DFT results

* amorphous In-Ga-Zn oxide (In:Ga:Zn = 1:3:2), Ga atom (neighbours O at 1.85, 1.86, 1.88 and 1.90 Å; nearest metal Zn at 2.83 Å; 4.6 Å from the defect) at an O vacancy (charge +1; the missing O was bonded to 1 In and 2 Ga; nearest metals In at 2.1 Å, Ga at 2.1 Å, Ga at 2.8 Å, Ga at 3.2 Å and Ga at 3.3 Å): HSE06 on r2SCAN geometries (remark: a learned potential made the glass; it may ionize in a larger cell; this form is never the stable one in HSE06) s-channel spin population in the atom's projector augmented-wave sphere 0.008 electrons, p spin population ρp inside the atom's PAW sphere 0.007 electrons, d-projected spin population within the atomic PAW sphere 0.002 electrons
* beta-Si3N4 (0001) with 6.0 OH and 6.0 NH groups per nm², reaction O-H* + MoO2Br2 → O-MoOBr2(OH)*, 1.50 nm² cell: r2SCAN+rVV10 (remark: the slab has a lower form) q_Bader of the reacting H atom at the transition state 0.62 e, q_Bader of the reacting Mo atom at the transition state 2.40 e
* underdense amorphous InGaZnO4 of density 4.75 g/cm³, O atom (neighbours Zn at 1.92 Å (which has 4 O), In at 2.01 Å (5 O), In at 2.19 Å (2 O); 3.15 Å from the defect) at an O vacancy holding one H (charge -1; as H on metal; the missing O was bonded to 2 In and 1 Ga; nearest metals Ga at 1.9 Å, In at 2.0 Å, In at 3.1 Å, Zn at 3.1 Å and In at 3.8 Å): LAK ΔSCF on r2SCAN geometries (remark: not checked against measurements; a learned potential made the glass; it may ionize in a larger cell; metals trap two of the electrons, and in HSE06 such forms are almost never as stable as charge +1; without the cell's charged background, about 0.2 eV higher per unit of positive charge) O 1s BE shift vs. mean O BE of the defect-free film -1.12 eV
* O3 on chlorinated monoclinic HfO2(-111) with 2.3 terminal and 6.9 bridging Cl per nm², coverage 0.76 per nm², reacted: split into O2Cl (with Cl from the surface, unbound) and O (on Hf), 1 O-O bond opened: HSE06-D3//r2SCAN+rVV10 (remark: not checked against measurements; other products may be lower) energy of reactive adsorption from the gas phase, negative for exothermic adsorption 0.08 eV
* gaseous YCl2(SMe)⁺, doublet, cation of: dichloro(methanethiolato)yttrium: ωB97X-D3(BJ) Y(center)–Cl(ligand) distance 2.372 Å, R_Y–S 2.739 Å, θ_Cl-Y-Cl 115 degrees, Cl-Y-S bond angle (min.) 94 degrees, maximum bond angle θ(Cl-Y-S) 96 degrees
* gaseous Ge(SiH3)2, name: bis(silyl)germanium: r2SCAN-D4//ωB97X-D3(BJ) (remark: this method's mean absolute error is over its lab check's limit) VIE 8.48 eV
* CH3CH2CH2CH(ads) on NiAl(110) with Al/Ni termination: RPBE//rev-vdW-DF2 (remark: the same calculation in rev-vdW-DF2 missed its lab check) formation energy relative to CH4(g) and H2(g) 4.52 eV
* RuAl (space group Pm-3m, #221), substitutional Ta impurity at the Ru site: optB86b-vdW on r2SCAN geometries (remark: not checked against measurements) dissolution energy of Ta with elemental bulk Ta and Ru as reference states 0.63 eV
* cluster of 3 Pt atoms on Al(111), lowest form found, unreacted with the surface: RPBE (remark: the same calculation in r2SCAN+rVV10 missed its lab check) −E_form per atom of the adsorbed cluster, relative to isolated adatoms (positive = stable) 0.08 eV, single-atom removal energy, referenced to an isolated adatom on the surface 0.22 eV, E/atom above the bulk metal -0.88 eV, energy released per atom on forming the adsorbed cluster from free gas-phase atoms (positive if exothermic) 5.71 eV
* C-segregated Mo(110)/3C-SiC(111) coincidence interface, Si-terminated, one solute atom per 0.84 nm², matched at 6:5 surface cells, rotated by 19.5°, SiC strained by 2.3% and 0.2%: PBEsol (remark: not checked against measurements; an idealized interface, with no sites tried inside the SiC) solute binding energy at the most stable site relative to an interstitial site in bulk Mo, negative if bound -1.55 eV
* SiH4(ads) on clean Ru(10-10), coverage 1.09 per nm², reacted: split into SiH (on Ru) and 3 × H (on Ru), 3 Si-H bonds opened: vdW-DF2 shortest bond from adsorbate Si to surface Ru 2.47 Å
* (100) facet of TiN, N/Ti-terminated, with adsorbed CHC, 1.07 nm² cell: rev-vdW-DF2 (remark: not checked against measurements; at best metastable in rev-vdW-DF2) adsorbate formation energy averaged over the layer, 10.2 nm⁻², with chemical potentials set by CH4(g) and H2(g) 4.61 eV